amorphous In-Ga-Zn oxide (In:Ga:Zn = 1:4:1), O atom (bonded to 3 Ga; 3.60 Å from the defect) at interstitial H (charge -1; as H on metal; nearest metals Ga at 1.7 Å, Ga at 1.8 Å, Ga at 2.7 Å, Ga at 2.9 Å and Zn at 3.2 Å)
functional: r²SCAN
remark: not checked against measurements; a learned potential made the glass; usually not the lowest form at this charge; without the cell's charged background, about 0.2 eV higher per unit of positive charge; with the core hole its sign may differ
initial-state chemical shift of the O 1s binding energy from its mean in the defect-free film: -0.16 eV
O 1s binding energy shift without final-state effects, relative to the same atom in the absence of the defect: -0.34 eV